We ran r2SCAN with semicore states on an O atom (bonded to 1 In, 2 Ga and 1 Zn at 1.85 to 2.60 Å) in amorphous InGaZnO₄ with a low mass density of 5.53 g cm⁻³ (defect-free quenched configuration #3) (remark: such values missed their lab check; a learned potential made the glass) and found that its quadrupole coupling C_Q of ¹⁷O is -3.29 MHz.